First-principles data

RPBE//rev-vdW-DF2 gives RuCl(CO)3(ads) → Ru(CO)3(ads) + Cl(ads) on the Ru(0001) surface an activation barrier from the adsorbed reactant of 0.03 eV. r2SCAN+rVV10//rev-vdW-DF2 gives acac loss from adsorbed MoO(acac), giving MoO* + acac*, on Mo(110) (acac: acetylacetonate) (remark: the same calculation in rev-vdW-DF2 missed its lab check; the barrier may be far too high, as the path may not begin at the reactant's lowest pose) an activation barrier from the adsorbed reactant of 1.04 eV.